crystal, space group, system, functional, remark, Zr donor ionization energy [eV], energy separation between the deepest defect level and the nearest band edge [eV]
ordered In0.5Al0.5N, P1, aluminum-site zirconium, a hydrogen-like model (on r2SCAN+rVV10's band mass), a hydrogen-like estimate, 0.03, 0.03